Computed values

1. ErNaO6Si2 [C2/c]: DFT (r2SCAN) ΔHf -3.18 eV per atom
2. Ba6Au2TlI3 [C2/m]: r²SCAN+rVV10 ΔHf -1.14 eV per atom
3. Au2Ca5Sb5 [C2/m]: r²SCAN+rVV10 ΔHf -0.95 eV per atom
4. AlAuGaSc [Pmmm]: DFT (r2SCAN) ΔHf -0.59 eV per atom
5. HgPb4Se5 [I4/mmm]: r²SCAN+rVV10 ΔHf -0.54 eV per atom
6. DyInIr [P-62m]: DFT (r2SCAN) ΔHf -0.83 eV per atom
7. IrRu3Sc2 [P63/mmc]: DFT (r2SCAN) ΔHf -0.55 eV per atom
8. Ag3Mg2Zn [Cmmm]: DFT (r2SCAN) ΔHf -0.15 eV per atom